{"formula": "Zr₃Pt₄Zn₂", "sg": "C2/m, #12", "xc": "DFT (r2SCAN)", "CIELAB lightness": 75, "color coordinate a*": 2, "yellowness (b*)": 6, "chroma (C*ab)": 6}
{"formula": "HfAu₄Al₃", "sg": "R3̄m, #166", "xc": "DFT (r2SCAN)", "CIELAB lightness": 83, "color coordinate a*": -1, "yellowness (b*)": 2, "chroma (C*ab)": 2}